r²SCAN+rVV10 predicts that a parallel-plate capacitor of wurtzite-type Ga<sub>0.67</sub>Sc<sub>0.33</sub>N(0001) with both Ag(111) plates grounded (8 cation planes thick, ordered alloy with zigzag chains of the rarer cation, fcc Ag strained to fit the film, abrupt single-domain model, at the interface that the polarization points toward) (remark: not checked against measurements) has a number of contacts from film Sc to electrode Ag, normalized by interface area of 14.1 per nm², a length of the shortest contact between scandium in the film and silver in the electrode of 2.78 Å, an average length of interfacial contacts between Sc atoms of the film and Ag atoms of the electrode of 3.47 Å, a number of contacts from film Ga to electrode Ag, normalized by interface area of 21.1 per nm², a length of the shortest contact between gallium in the film and silver in the electrode of 2.82 Å and an average length of interfacial contacts between Ga atoms of the film and Ag atoms of the electrode of 2.88 Å.
optB86b-vdW on r²SCAN geometries gives vacancy-assisted Hf migration in Ni<sub>2</sub>Si in Pnma (on Ni's site, paired with a vacancy of Ni, axes b < a < c) (remark: not checked against measurements) a solute–vacancy binding enthalpy at 0 K (positive when the pair is bound) of 0.39 eV.
RPBE on r²SCAN geometries gives a vanadium-on-Al substitution in AlMo<sub>3</sub> in Pm-3n (rich limits set by the pure elements or spontaneous vacancies, ignoring other compounds) (remark: not checked against measurements) a V impurity formation energy in the Mo-rich limit, referenced to bulk V of 0.16 eV and a V impurity formation energy in the Al-rich limit, referenced to bulk V of 1.08 eV.
HSE06 gives an O vacancy with added 2 F near the interface of Al2O3 on 4H-SiC(0001) (0.8 Å into the amorphous Al2O3 from interface 1, the Si face, (0001), of 4H-SiC against Al2O3) (remark: one site in one model) a net spin polarization N↑ − N↓ in charge state 0 of 0.00 μ_B.
r²SCAN+rVV10 predicts that the reaction Si-N + H2S → Si-SH + H-N of one molecule with one Si-N bond in Si<sub>2</sub>N<sub>2</sub>O in the amorphous state (at one 1.75 Å bond picked as typical, with the attacked Si bonded to 1 O and 3 N, and the leaving N to 3 Si at angles of 87° and 134° to the bond) (remark: a learned potential made the glass) has a change in zero-point energy on forming the prereaction complex from the gas-phase molecule and the empty glass of 0.10 eV.
PBEsol predicts that the band of the in-plane vibration of H bonded to three Mo (mixed with the up-and-down vibration of H bonded to three Mo; the higher in wavenumber of 2 such; one mode per cell) at the reacting site after the step NH3 → NH2* + H* (NH3 dissociates at a bond to H) on θ_O = 0.5 ML on Mo(110), threefold hollow sites, (2×1) (1.1 nm² cell) (remark: such values missed their lab check in r2SCAN+rVV10; the product may have lower forms) has a harmonic vibrational wavenumber ν̃ of 837 cm⁻¹.
RPBE + transition-state theory with a kT/h prefactor gives a Si dangling bond back-bonded to three Si atoms near the HfSiO<sub>4</sub>/Si(001) interface (0.5 Å into the Si from interface 2, the lower (001) face of Si against HfSiO4, total charge 0, reaction: Si• + H2O → Si-OH + H) (remark: one path at one site in one model; the released atom ends up bonded, not free; an end point may not be fully relaxed; more than one step, with one saddle converged; the path dips below its start; not checked against measurements) a log10 of the ZPE-corrected forward rate constant in s⁻¹ at 125 °C of 4.9 and a log10 of the ZPE-corrected forward rate constant in s⁻¹ at 400 °C of 8.4.
harmonic transition-state theory on RPBE//rev-vdW-DF2 predicts that RuOF<sub>4</sub>* → RuOF<sub>3</sub>* + F* on Ru(0001) precovered with 11.8 Si/nm² (1.02 nm² cell) (remark: the surface itself rearranges; an adsorbed state may be short-lived; it may split as it lands; the layer has a lower arrangement that the search missed; may be too fast, as any rise to the separated fragments isn't counted; further bonds break past the saddle) has a log10 of the rate constant of the forward reaction in s⁻¹ at 200 °C of 13.0, a log10 of the rate constant of the forward reaction in s⁻¹ at 300 °C of 13.1 and a log10 of the rate constant of the forward reaction in s⁻¹ at 400 °C of 13.1.
transition-state theory with Eckart tunneling on r²SCAN-D4//ωB97X-D3(BJ) gives the vapor-phase conversion of PtF<sub>6</sub> and BCl<sub>3</sub> into PtClF<sub>5</sub> and BCl<sub>2</sub>F by exchange of ligands (remark: not checked against measurements; in ωB97M-V at 300 °C it's limited by collisions, so only an upper bound; overstated, as the saddle lies below the reactants; strong spin-orbit coupling is left out) a log10(k<sub>∞</sub>/cm³ molecule⁻¹ s⁻¹) at 100 °C of -12.9, a log10(k<sub>∞</sub>/cm³ molecule⁻¹ s⁻¹) at 200 °C of -12.8, a log10(k<sub>∞</sub>/cm³ molecule⁻¹ s⁻¹) at 300 °C of -12.8 and a log10(k<sub>∞</sub>/cm³ molecule⁻¹ s⁻¹) at 400 °C of -12.8.
r²SCAN ΔSCF on r²SCAN+rVV10 geometries gives a C atom (in C5H7O2; bonded to H and 2 C) of reacted acetylacetone (enol) (split into C5H7O2 (on Ti) and H (on O)) on bare (110) surface of rutile TiO<sub>2</sub> (coverage 0.87 per nm²) (remark: other products may be lower) a BE(C 1s) relative to E<sub>vac</sub> of the surface prior to adsorption (single-line experimental calibration) of 290.07 eV.
rev-vdW-DF2 gives the band of the symmetric Si-N stretch of N bonded to Hf and two Si (one mode per cell) at the reacting site after the step N-HfCl(NH2)2* + NH3 → N-Hf(NH2)3* + HCl (earlier: HfCl4 binds at N-H and loses Cl as HCl, then NH3 replaces the grafted group's Cl with NH2, releasing HCl (twice)) on β-Si<sub>3</sub>N<sub>4</sub>(0001) with 6.0 NH<sub>2</sub>/nm² and 6.0 NH/nm² (1.5 nm² cell) (remark: not checked against measurements; the product may have lower forms; less sure, as it couples to atoms that were held) an IR intensity per cell with the field normal to the surface of 72 km/mol.
LAK on r²SCAN geometries gives an O atom (bonded to 3 Ga; 2.80 Å from the defect) at an O vacancy (charge 0; the missing O was bonded to 2 Ga and 1 Zn; nearest metals Ga at 1.4 Å, Ga at 1.5 Å, Zn at 2.1 Å, Zn at 3.1 Å and Ga at 3.1 Å) in a-Ga-Zn-O (cation ratio Ga:Zn = 2:1) (remark: such values missed their lab check; a learned potential made the glass) a nuclear quadrupole coupling constant C_Q of ¹⁷O of 5.28 MHz.
PBEsol ΔSCF on r²SCAN+rVV10 geometries gives an N atom (in C9H17N2O3Zr; bonded to 2 C and Zr, and to Zr of the surface; one of 2 alike) of the adsorbed product of the step O-Zr(C5H5)(NMe2)2* + O3 → O-Zr(C5H5)(NMe2)(NMeCH2-OOOH)* (earlier: ZrCp(NMe2)3 binds at O-H and loses NMe2 as HNMe2) on hydroxylated (-111) face of monoclinic-phase ZrO<sub>2</sub> bearing 4.5 bridging OH groups per square nanometer (coverage 0.75 per nm²) (remark: not checked against measurements; the product may have lower forms) a N 1s core-level shift (CLS) vs. gas-phase CpZr(NMe2)3 N bonded to 2 C and Zr, mean of 3 alike atoms of -0.11 eV.
PBEsol predicts that sigma-5 (210)[001] symmetric tilt grain boundary in fcc Cu with Cr impurity (one solute atom per 0.86 nm²) (remark: only its sign in r2SCAN was checked against measurements) has a Rice-Wang change in work of separation per solute atom, solute at its most stable site on either fracture surface (negative if embrittling) of 0.30 eV.
CCSD(T)//ωB97X-D3(BJ) predicts that the gas-phase dissociative ionization e⁻ + Si(NH2)(NMe2)2 → Si(NMe2)2⁺ + NH2 + 2 e⁻ (remark: not checked against measurements) has a 0 K thermochemical limit for the reaction of 9.98 eV.
r²SCAN+rVV10 gives the band of the O-H stretch of hydrogen-bonded OH bonded to Si (one mode per cell) at the reacting site before the step O-MoCl4* + N2H4 → O-MoCl3(NHNH2)* + HCl (earlier: MoCl5 binds at O-H and loses Cl as HCl) on α-cristobalite SiO2(101) with 4.9 single silanols per nm² (1.6 nm² cell) (remark: such values missed their lab check in r2SCAN+rVV10; rough for a hydrogen-bonded group) a Morse estimate of the anharmonic vibrational wave number of 3418 cm⁻¹.
HSE06 on r²SCAN geometries gives wurtzite CdSe (P6₃mc) containing 1.1×10²¹ cm⁻³ of Ga on the Cd site (6.25% substitution) (periodic array of neutral dopants, at the undoped r2SCAN+rVV10 lattice, no spin-orbit coupling) (remark: this method missed its lab check; the mass is rough, as the band is strongly mixed) an optical effective mass of electrons m*<sub>opt</sub> of 0.433 m_e and an ω<sub>p</sub> (unscreened) of 1.87 eV.
r²SCAN molecular dynamics predicts that one impact of a neutral 50 eV Ar atom on isolated h-BN monolayer (incident at 75° from the normal, on a line that passes 1.75 Å from N at the top and 1.78 Å from B at the top, slab at 0 K, depths below the host's highest atom, negative above it) (remark: one trajectory, not a mean) has a change in potential energy ΔU at t = 26 fs of 0.69 eV, a change in potential energy ΔU at t = 30.2 fs of 1.05 eV, a change in potential energy ΔU at t = 40.4 fs of 2.91 eV, a change in potential energy ΔU at t = 47.3 fs of 2.27 eV, a change in potential energy ΔU at t = 69.3 fs of 2.68 eV and a change in potential energy ΔU at t = 87 fs of 1.98 eV.
HSE06 gives an O vacancy in amorphous InGaZnO4 (mean over 3 sites with 1 Ga + 2 Zn around the O site) (remark: a learned potential made the glass; not checked against measurements; the RPA puts such levels lower in energy; some of its traps are shallow in r2SCAN, and may ionise in a larger cell) a (2+/0) transition level below the conduction band of -0.35 eV and a (+2/0) charge transition level below the conduction band minimum, after any downhill hop in each charge state of -0.35 eV.
PBEsol predicts that Sc- and Cl-doped o-Hf<sub>0.5</sub>Zr<sub>0.5</sub>O<sub>2</sub> (Pca2₁), Sc on 6.25% of cation sites and Cl on 3.12% of anion sites (stress-free, one quasi-random Hf15Zr15Sc2O62Cl2 cell) (remark: not checked against measurements) has a bulk modulus K (VRH) of 198 GPa and a Hill-averaged shear modulus of 101 GPa.
ωB97M-V//r²SCAN+rVV10 predicts that the ligand transfer F* + AlCl(CH3)2 → CH3* + AlFCl(CH3), which hands CH3 to a top Ba atom (originally bonded to 7 F) on BaF<sub>2</sub> surface with (111) orientation (1.48 nm² cell) (remark: not checked against measurements) has a pre-reaction adsorption energy, negative for a bound state of -2.12 eV, an energy change of reaction, separated reactants to products after desorption of 1.15 eV, an energy of the adsorbed products relative to the separated reactants, before desorption of -1.20 eV and an energy of the desorbed gaseous product relative to its adsorbed state of 2.35 eV.
ωB97X-D3(BJ) predicts that vapor-phase SiHCl insertion into a bond of InCl<sub>3</sub> producing In(SiHCl<sub>2</sub>)Cl<sub>2</sub> has a R_In–Cl (reacting bond in reactant 1) of 2.28 Å, an In-Cl Mayer BO (reacting bond, reactant 1) of 1.06 and a net charge on the In atom in reactant 1 by Hirshfeld partitioning of 0.67 e.
RPBE//r²SCAN+rVV10 predicts that the etch step (*C)3Si• + CCl4(g) → (*C)3SiCl + CCl3(g) (the dangling bond taking Cl from CCl4) on (0001)-oriented 4H-SiC in which every outermost silicon atom carries one hydrogen atom (0.98 nm² cell) (remark: r2SCAN+rVV10 missed its lab check on barriers; no saddle was found; on the hexagonally stacked one of this polytype's two terraces; semilocal DFT tends to lower or remove radicals' barriers) has an effective barrier (largest energy rise from an earlier to a later state along the pathway, including desorption) of 0.00 eV.
harmonic transition-state theory on RPBE//rev-vdW-DF2 predicts that the decomposition of H<sub>2</sub>O<sub>2</sub>* to OOH* + H* over Rh(111) in the presence of coadsorbed cyclopentadienyl (Cp) at 1.9 nm⁻² (1.57 nm² cell) (remark: may be too fast, as any rise to the separated fragments isn't counted; a reactant or product has no intact minimum; further bonds break past the saddle) has a log10 of the rate constant of the forward reaction in s⁻¹ at 200 °C of 8.2, a log10 of the rate constant of the forward reaction in s⁻¹ at 300 °C of 9.0 and a log10 of the rate constant of the forward reaction in s⁻¹ at 400 °C of 9.6.
HSE06 predicts that an O vacancy in amorphous In-Ga-Zn oxide (In:Ga:Zn = 5:1:3) (Fermi level at the conduction band minimum, against ½O2) (remark: a learned potential made the glass; not checked against measurements) has a SD over samples of the formation energy at the ground-state site, q = +2 of 0.16 eV.
r2SCAN predicts that an In atom (bonded to 6 O; 3.84 Å from the defect) at an O vacancy holding two H (charge 0; as two H on metals; the missing O was bonded to 4 In; nearest metals In at 2.1 Å, In at 2.2 Å, In at 2.5 Å, In at 2.5 Å and Ga at 3.6 Å) in amorphous In-Ga-Zn-O (In:Ga:Zn = 3:1:2) (remark: such values missed their lab check, which had only other elements; a learned potential made the glass) has a quadrupole coupling constant C_Q of ¹¹⁵In of 62 MHz and an electric field gradient asymmetry parameter of 0.74.
rev-vdW-DF2 predicts that Ni(dmap)2 adsorbed on Al-terminated NiAl(100) (dmap: 1-dimethylamino-2-propoxide) (remark: a bond is so stretched that an adsorbate may be little more than its pieces) has a length of the longest C-N bond within the adsorbed species of 1.50 Å and a r(Ni–N) within the adsorbate of 2.05 Å.
optB86b-vdW on r²SCAN geometries gives Ir impurity in AlRu in Pm-3m (rich limits set by the pure elements or spontaneous vacancies, ignoring other compounds) (remark: the same calculation in r2SCAN missed its lab check; this route is in doubt) an equilibrium activation energy Q for diffusion via Al vacancies in the Ru-rich limit, measured from its lowest-energy site of 6.99 eV and an Al-rich equilibrium activation enthalpy of diffusion via V_Al, with its most stable site as the zero of energy of 10.76 eV.
HSE06 on r²SCAN geometries predicts that a Ga atom (bonded to 4 O at 1.82 to 1.88 Å) in amorphous In-Ga-Zn-O (In:Ga:Zn = 4:1:1) (defect-free, quenched sample 5) (remark: such values missed their lab check; a learned potential made the glass) has a ⁷¹Ga quadrupole coupling constant (C_Q) of 15.5 MHz.
DLPNO-CCSD(T)/CBS//B3LYP-D4 plus ωB97M-V/SMD solvation predicts that Al–N bond cleavage in Al(OH)<sub>2</sub>(H<sub>2</sub>O)-NHAl(OH)<sub>2</sub>(H<sub>2</sub>O) (a cluster model of AlN) by HCl in aqueous solution (3 further explicit waters, etchant at 1 mol/L, its parts already together, direct path with no adduct) (remark: this method missed its lab check; the metal has fewer neighbors than in many solids, so may react far more easily than its film; the metal may hold too few waters; ωB97M-V's barriers on metals are below measured ones; forms with a further bridge, which can be much lower, were left out) has a Gibbs free energy barrier at 25 °C (largest rise from the reactants or any preceding minimum) of 62.0 kJ mol⁻¹ and a log10 of the reaction rate per bond in 1/s from the Eyring equation at 25 °C with the preassociated etchant complex at 1 M of 1.9.
HSE06 on r²SCAN geometries predicts that an O atom (bonded to 1 Ga and 3 Zn at 1.85 to 2.23 Å) in amorphous Ga-Zn oxide (Ga:Zn = 1:2) (defect-free, quenched sample 4) (remark: such values missed their lab check; a learned potential made the glass) has a nuclear quadrupole coupling constant C_Q of ¹⁷O of -2.09 MHz.
r²SCAN+rVV10//rev-vdW-DF2 gives Ta(CH<sub>3</sub>)<sub>3</sub>Cl<sub>2</sub>* dissociation to Ta(CH<sub>3</sub>)<sub>2</sub>Cl<sub>2</sub>* and CH<sub>3</sub>* on the Si-terminated TaSi<sub>2</sub>(10-12) surface at a precoverage of 6.5 I nm⁻² (1.53 nm² cell) (remark: the same calculation in rev-vdW-DF2 missed its lab check on clean surfaces' barriers; the surface itself rearranges; the layer rearranges into a higher form than its reference, and a lower one may exist; the search may have missed a lower arrangement of the layer; only an estimate, as no saddle converged; it binds differently on the clean surface) a change in transition-state energy from the clean surface, with both energies relative to the gas of 2.21 eV.